Computed values

We ran GGA-PBEsol on Li4OI2 (I4/mmm) and found that its V/N is 17.9 Å^3/atom.